Q: What does DFT (LDA) give for silicon-site boron in Zn2SiO4-II (1 in 4)?
A: The net spin magnetic moment per cell is 1 μB and the maximum spin magnetic moment on a single atom is 0.173 μB.

Q: What does DFT-PBE give for the (0001) face of hcp Pd (9.3 Å film)?
A: The near-Fermi-level density of states (DOS, window half-width ≈ 0.2 eV) is 2.374 states/eV per atom.

Q: What does DFT-PBE give for the (11-20) face of ordered In0.6Al0.4P [R3m, No. 160] (4.1 Å film)?
A: The valence band maximum below the vacuum level is 5.69 eV.

Task: estimate the r2SCAN+D3(BJ) result for YOI [P4/nmm].
Answer: V/N 23.7 Å^3/atom